Computed values

DFT (r2SCAN) run on MoN [Pnma], Na impurity, rich limits set by the pure elements or spontaneous vacancies, ignoring other compounds (remark: not checked against measurements; the perfect host can distort, which makes this less sure; this route is in doubt) finished: equilibrium activation energy for diffusion by the interstitial mechanism, relative to its most stable site (Mo-rich limit) = 8.93 eV, equilibrium activation energy for diffusion by the interstitial mechanism, relative to its most stable site (N-rich limit) = 9.96 eV
RPBE on r²SCAN geometries run on NV [P-6m2], Ir impurity, rich limits set by the pure elements or spontaneous vacancies, ignoring other compounds (remark: not checked against measurements; this route is in doubt) finished: equilibrium activation energy for diffusion by the interstitial mechanism, relative to its most stable site (V-rich limit) = 8.61 eV, equilibrium activation energy for diffusion by the interstitial mechanism, relative to its most stable site (N-rich limit) = 10.55 eV
RPBE on r²SCAN geometries run on ZrSi2 [Cmcm], dissolved Ru, rich limits set by the pure elements or spontaneous vacancies, ignoring other compounds (remark: not checked against measurements) finished: equilibrium activation energy for diffusion by the interstitial mechanism, relative to its most stable site (Zr-rich limit) = 3.43 eV, equilibrium activation energy for diffusion by the interstitial mechanism, relative to its most stable site (Si-rich limit) = 3.43 eV
RPBE on r²SCAN geometries run on N3Nb4 [I4/mmm], Li impurity, rich limits set by the pure elements or spontaneous vacancies, ignoring other compounds (remark: not checked against measurements) finished: equilibrium activation energy for diffusion by the interstitial mechanism, relative to its most stable site (Nb-rich limit) = 5.02 eV, equilibrium activation energy for diffusion by the interstitial mechanism, relative to its most stable site (N-rich limit) = 6.39 eV
RPBE on r²SCAN geometries run on Ni2Si [Pnma], Re impurity, rich limits set by the pure elements or spontaneous vacancies, ignoring other compounds (remark: not checked against measurements; this route is in doubt) finished: equilibrium activation energy for diffusion by the interstitial mechanism, relative to its most stable site (Ni-rich limit) = 4.48 eV, equilibrium activation energy for diffusion by the interstitial mechanism, relative to its most stable site (Si-rich limit) = 5.25 eV
optB86b-vdW on r²SCAN geometries run on Mo3Si [Pm-3n], Al impurity, rich limits set by the pure elements or spontaneous vacancies, ignoring other compounds (remark: not checked against measurements; this route is in doubt) finished: equilibrium activation energy for diffusion by the interstitial mechanism, relative to its most stable site (Mo-rich limit) = 8.09 eV, equilibrium activation energy for diffusion by the interstitial mechanism, relative to its most stable site (Si-rich limit) = 6.86 eV
DFT (r2SCAN) run on RhSi [Pnma], Ge impurity, rich limits set by the pure elements or spontaneous vacancies, ignoring other compounds (remark: not checked against measurements) finished: equilibrium activation energy for diffusion by the interstitial mechanism, relative to its most stable site (Rh-rich limit) = 4.92 eV, equilibrium activation energy for diffusion by the interstitial mechanism, relative to its most stable site (Si-rich limit) = 3.23 eV
DFT (r2SCAN) run on Ni3Si [Pm-3m], dissolved Ge, rich limits set by the pure elements or spontaneous vacancies, ignoring other compounds (remark: not checked against measurements) finished: equilibrium activation energy for diffusion by the interstitial mechanism, relative to its most stable site (Ni-rich limit) = 5.66 eV, equilibrium activation energy for diffusion by the interstitial mechanism, relative to its most stable site (Si-rich limit) = 4.59 eV
DFT (r2SCAN) run on NiSi2 [Fm-3m], dissolved Nb, rich limits set by the pure elements or spontaneous vacancies, ignoring other compounds (remark: not checked against measurements; this route is in doubt) finished: equilibrium activation energy for diffusion by the interstitial mechanism, relative to its most stable site (Ni-rich limit) = 5.43 eV, equilibrium activation energy for diffusion by the interstitial mechanism, relative to its most stable site (Si-rich limit) = 5.43 eV
PBEsol on r²SCAN geometries run on NNb2 [P-31m], Sb impurity, rich limits set by the pure elements or spontaneous vacancies, ignoring other compounds (remark: not checked against measurements; a lower, disordered structure isn't counted; this route is in doubt) finished: equilibrium activation energy for diffusion by the interstitial mechanism, relative to its most stable site (Nb-rich limit) = 5.09 eV, equilibrium activation energy for diffusion by the interstitial mechanism, relative to its most stable site (N-rich limit) = 6.70 eV
PBEsol on r²SCAN geometries run on RuSi [Pm-3m], V impurity, rich limits set by the pure elements or spontaneous vacancies, ignoring other compounds (remark: not checked against measurements; the lone guest isn't fully relaxed; this route is in doubt) finished: equilibrium activation energy for diffusion by the interstitial mechanism, relative to its most stable site (Ru-rich limit) = 7.20 eV, equilibrium activation energy for diffusion by the interstitial mechanism, relative to its most stable site (Si-rich limit) = 7.53 eV
DFT (r2SCAN) run on Si3Ti5 [P6_3/mcm], Rh impurity, rich limits set by the pure elements or spontaneous vacancies, ignoring other compounds (remark: not checked against measurements; this route is in doubt) finished: equilibrium activation energy for diffusion by the interstitial mechanism, relative to its most stable site (Ti-rich limit) = 1.85 eV, equilibrium activation energy for diffusion by the interstitial mechanism, relative to its most stable site (Si-rich limit) = 2.19 eV